hexagonal RhCo$_7$ (P$\bar{6}$m2), Ir$_\text{Co}$ defect (site 1 of 3), 1 of 21 replaced | hybrid DFT (HSE06) (remark: doubtful: the cell isn't fully relaxed) | D(E) averaged from about 0.4 eV below to about 0.4 eV above E$_F$: 0.350 states/eV per atom | spin polarization near the Fermi level: -44.06 % | net spin magnetic moment per cell: 44.41 μB | largest on-site spin moment: 2.237 μB
Co2AuAgSn4 (P2/m) | DFT (LDA) | D(E) averaged from about 0.4 eV below to about 0.4 eV above E$_F$: 0.678 states/eV per atom
TiW5Al2 (P-4m2) | DFT (PBEsol) | D(E) averaged from about 0.4 eV below to about 0.4 eV above E$_F$: 0.552 states/eV per atom
shandite-type Pd$_3$Tl$_2$S$_2$, neutral N$_\text{i}$ defect, 28-atom supercell | DFT (PBEsol) | D(E) averaged from about 0.4 eV below to about 0.4 eV above E$_F$: 0.475 states/eV per atom
Mo5B3 (Fmmm) | DFT (PBEsol) | D(E) averaged from about 0.4 eV below to about 0.4 eV above E$_F$: 0.514 states/eV per atom
K2LaRuO6 (Fm-3m, #225), neutral V_O, 30-atom simulation cell | DFT (r2SCAN) | D(E) averaged from about 0.4 eV below to about 0.4 eV above E$_F$: 0.567 states/eV per atom
monoclinic CrFe$_2$PtPd$_2$ (C2/m) | DFT (PBEsol) | D(E) averaged from about 0.4 eV below to about 0.4 eV above E$_F$: 1.158 states/eV per atom | spin polarization near the Fermi level: 12.64 % | largest on-site spin moment: 2.863 μB
eta-AuSn$_4$ (Ccce) | DFT (r2SCAN) | D(E) averaged from about 0.4 eV below to about 0.4 eV above E$_F$: 0.404 states/eV per atom
Cu4In2SnSb (Pm) | GAM | D(E) averaged from about 0.4 eV below to about 0.4 eV above E$_F$: 0.354 states/eV per atom | ΔE$_{mix}$ vs. Pmc21 Cu$_2$InSn and Pmc21 Cu$_2$InSb: 1.111 meV per atom
hexagonal SrCu (P6$_3$/mmc), Pd$_\text{Cu}$ defect (site 2 of 2), 1 of 16 replaced | DFT (r2SCAN) | D(E) averaged from about 0.4 eV below to about 0.4 eV above E$_F$: 0.551 states/eV per atom
orthorhombic Ag$_6$InSb (Pmm2) | DFT (r2SCAN) | D(E) averaged from about 0.4 eV below to about 0.4 eV above E$_F$: 0.269 states/eV per atom
tetragonal AgInGa$_5$ (P4/mmm) | optB88-vdW | D(E) averaged from about 0.4 eV below to about 0.4 eV above E$_F$: 0.391 states/eV per atom
monoclinic La$_4$GeAsS$_2$ (P2/m), neutral V$_\text{La}$ defect (next to 1 As, 2 Ge and 3 S), 32-atom supercell | optPBE-vdW | D(E) averaged from about 0.4 eV below to about 0.4 eV above E$_F$: 0.354 states/eV per atom
orthorhombic Sr$_2$NiSi$_3$ (Pmm2), neutral V$_\text{Si}$ defect (next to 2 Ni and 1 Si), 24-atom supercell | hybrid DFT (HSE06) | D(E) averaged from about 0.4 eV below to about 0.4 eV above E$_F$: 0.305 states/eV per atom
hexagonal FeGe, Cr$_\text{Fe}$ defect, 1 of 18 replaced | DFT (PBEsol) | D(E) averaged from about 0.4 eV below to about 0.4 eV above E$_F$: 0.813 states/eV per atom | spin polarization near the Fermi level: -49.27 % | largest on-site spin moment: 1.532 μB
tetragonal ordered Hf$_{0.5}$Ti$_{1.5}$Cu (P4mm), neutral V$_\text{Cu}$ defect (13-fold site), 24-atom supercell | r2SCAN+rVV10+SOC | D(E) averaged from about 0.4 eV below to about 0.4 eV above E$_F$: 0.693 states/eV per atom
tetragonal Co$_2$CuAl$_2$ (I4/mmm), neutral Co$_\text{Al}$ defect, 25-atom supercell | TM | D(E) averaged from about 0.4 eV below to about 0.4 eV above E$_F$: 0.707 states/eV per atom | spin polarization near the Fermi level: -51.72 % | net spin magnetic moment per cell: 14.66 μB | largest on-site spin moment: 1.651 μB
tetragonal Ca$_2$Ir$_2$GaSi (P4mm), Na$_\text{Ca}$ defect (8-fold site), 1 of 8 replaced | rev-vdW-DF2 | D(E) averaged from about 0.4 eV below to about 0.4 eV above E$_F$: 0.367 states/eV per atom
cubic LaAg$_4$Zn (F$\bar{4}$3m), Zr$_\text{La}$ defect, 1 of 4 replaced | vdW-DF3-opt2 | D(E) averaged from about 0.4 eV below to about 0.4 eV above E$_F$: 0.476 states/eV per atom
VCoNi3Si7 (Amm2) | DFT (r2SCAN) | D(E) averaged from about 0.4 eV below to about 0.4 eV above E$_F$: 0.343 states/eV per atom
trigonal W$_5$AlN$_6$ (P3m1), neutral V$_\text{W}$ defect (site 1 of 5), 48-atom supercell | hybrid DFT (HSE06) | D(E) averaged from about 0.4 eV below to about 0.4 eV above E$_F$: 0.388 states/eV per atom
cubic Nb$_6$PtAl (Pm$\bar{3}$) | vdW-DF | D(E) averaged from about 0.4 eV below to about 0.4 eV above E$_F$: 1.179 states/eV per atom
rhombohedral SrCa$_2$Zn$_2$Si$_2$ (R$\bar{3}$m), neutral Sr$_\text{Ca}$ defect, 28-atom supercell | r2SCAN+SOC | D(E) averaged from about 0.4 eV below to about 0.4 eV above E$_F$: 0.394 states/eV per atom
Y5InAl4 (P4/mmm), neutral Al vacancy (site 1 of 2), 40-atom cell | hybrid DFT (HSE06) | D(E) averaged from about 0.4 eV below to about 0.4 eV above E$_F$: 0.366 states/eV per atom